DFT results

| formula | system | method | remark | result |
|---|---|---|---|---|
| diamond-cubic C | interstitial magnesium diffusion, charge state +2 | r²SCAN | - | migration barrier (in all three dimensions) 2.02 eV |
| Ga2O3 | Ni migration by the interstitial mechanism, β-phase, charge +1, unpaired electrons: 1 | HSE | this method missed its lab check | migration barrier (along [0 1 0]) 0.08 eV |